Formula, Symmetry, Case, Method, Result
ScRhGe, P-62m, -, PBEsol, DOS within ~0.4 eV of EF 0.448 states/eV per atom
Mg5PdCu4, P4/mmm, -, PBEsol, DOS within ~0.2 eV of EF 0.342 states/eV per atom
Hf2S4Te2V, C2/m, "two-dimensional crystal, 1L", LDA, spin polarization near EF 77.38 %; maximum site-projected spin moment 1.346 μB
Pd3Rh3Sc5Y, Imm2, -, PET-MAD-S 1.6 (machine-learned potential), mean atomic volume 17.8 A^3/atom